DFT results

fluorite-type nickel disilicide, Mn_{Ni} center, 1 in 8 | vdW-DF2 (remark: doubtful: it includes the strain energy of another functional's geometry) | substitution energy E_sub: 0.19 eV
ordered Ga₀.₅Al₀.₅Sb(010) slab in Cm, no. 8, 4.4 Å film | PBE | surface energy σ: 0.41 J m⁻²
SbVSe4 in P2/m, sheet, 1 layer | PBE+D3(BJ) | net magnetic moment μ: 0.12 μB/atom
Hf₂TiCN₂ in Imm2, no. 44 | LDA (remark: doubtful: it includes the strain energy of another functional's geometry) | enthalpy of formation: -1.96 eV/atom
ZrTiSi2 in Pmc21, (010) surface, 5.2 Å film | PBE | surface energy σ: 2.25 J m⁻²
ordered W₀.₅Mo₀.₅(010) slab in Imma, no. 74, 4.4 Å film | LDA | N(E) within ~0.2 eV of E_F: 0.982 states/eV per atom
titanium dioxide (TiO₂), film with its surfaces parallel to the (001) planes, about 9 Å thick, with S for the outermost O | HSE06 | electron affinity: 4.78 eV
Be₂₄HfMn in C2/m, no. 12, Hf_{Be}⁰ center (site 6 of 10), 26-atom cell | PBE | N(E) within ~0.4 eV of E_F: 0.209 states/eV per atom | near-E_F spin polarization: 1.75 % | net magnetic moment of the simulation cell (spin only): 1.546 Bohr magnetons | highest spin magnetic moment among all atomic sites: 1.685 Bohr magnetons
Nb₄CrN₅(110) slab in I4/mmm, no. 139, 8.6 Å film | PBEsol (remark: not the ground state; doubtful) | surface energy σ: 1.33 J m⁻²
ScSn₂SbTe₅ in P3m1, no. 156 | rVV10 (remark: doubtful) | elastic constant C44: 28.03 GPa | isotropic Poisson ratio (VRH): 0.263
ordered Mg₀.₅Zn₀.₅O in P3m1, no. 156, V_{Mg}⁰ center, 36-atom cell | PBEsol | net magnetic moment of the simulation cell (spin only): 1.962 Bohr magnetons | highest spin magnetic moment among all atomic sites: 0.241 Bohr magnetons
sodium lanthanum oxide (NaLaO₂) in R3̄m, no. 166, Hg_{Na} center, 1 in 7 | revPBE+D3(BJ) (remark: doubtful: it includes the strain energy of another functional's geometry) | substitution energy E_sub: 3.15 eV
ordered Sn₀.₅Si₀.₂₅Ge₀.₂₅Se₀.₅S₁.₅, 2D sheet | PBE | valence band maximum below the vacuum level: 6.25 eV
V₆Bi₃Sb in R3m, no. 160 | r2SCAN | average volume per atom: 18.7 Å³ per atom
HfZrN in Pmn21, (100) surface, 4.9 Å film | r2SCAN | work function Φ: 3.44 eV
BAlAsBi in R3m, (11-20) surface, 5.9 Å film | HSE06@PBE (remark: doubtful: the step to a band edge, which was taken from another method's bands, may not hold here) | electron affinity: 4.38 eV